At the PBEsol on HSE06 geometries level, Ag on the Ga site in beta-gallium oxide in C2/m (charge 0, spin 1, on the Ga site with 6 O at a mean 2.00 Å, about Cs symmetry, nucleus: O with 2 Ga at 1.83 to 1.93 Å and 1 Ag at 2.11 Å, 2.11 Å from the atom with the most spin, mean of 2 alike) shows a Fermi contact hyperfine coupling a_iso of ¹⁷O of -27.6 MHz, an anisotropic ¹⁷O hyperfine coupling constant b (A∥ = a + 2b) of -17.5 MHz, a ¹⁷O quadrupole coupling constant of 5.83 MHz and a spin-up minus spin-down electron count in the atom's Voronoi cell of 0.218 electrons.
According to r2SCAN on HSE06 geometries, the Ga-F pair (Ga_Hf–F_O) in HZO in Pc (polar orthorhombic phase, Hf and Zr in alternate (001) planes, charge +1, spin 1/2, on the O site with 2 Hf and 1 Zr at a mean 2.11 Å, about C1 symmetry, nucleus: O with 1 Ga at 1.95 Å and 2 Zr at 2.05 to 2.20 Å, 2.76 Å from the atom with the most spin) (remark: a lower, rearranged state exists; in a test radical the isotropic part was over 25% off the all-electron value) has a Fermi contact hyperfine coupling a_iso of ¹⁷O of -5.59 MHz and an anisotropic ¹⁷O hyperfine coupling constant b (A∥ = a + 2b) of -6.40 MHz.
At the DD-PBE0 on HSE06 geometries level, Pd on the In site in bixbyite indium oxide in Ia3̄ (charge 0, spin 1/2, on the In site with 6 O at a mean 2.18 Å, about Ci symmetry, nucleus: O with 1 Pd at 2.06 Å and 3 In at 2.17 to 2.24 Å, 2.06 Å from the atom with the most spin, mean of 2 alike) shows a Fermi contact hyperfine coupling a_iso of ¹⁷O of -13.9 MHz, an anisotropic ¹⁷O hyperfine coupling constant b (A∥ = a + 2b) of -3.37 MHz, a ¹⁷O quadrupole coupling constant of -4.35 MHz and a spin-up minus spin-down electron count in the atom's Voronoi cell of 0.016 electrons.
According to HSE06, the F-Al pair (F_O–Al_Ge) in quartz-type germanium dioxide (charge -1, spin 1/2, about C1 symmetry, nucleus: O with 1 Ge at 1.71 Å and 1 Al at 1.74 Å, 3.23 Å from the atom with the most spin) (remark: this charge is never the stable one) has a Fermi contact hyperfine coupling a_iso of ¹⁷O of -23.5 MHz, an anisotropic ¹⁷O hyperfine coupling constant b (A∥ = a + 2b) of -1.10 MHz, a ¹⁷O quadrupole coupling constant of -6.80 MHz, an EFG asymmetry parameter η of 0.29, a spin-up minus spin-down electron count in the atom's Voronoi cell of 0.020 electrons and a spin-up minus spin-down s occupation in the atom's PAW sphere of 0.003 electrons.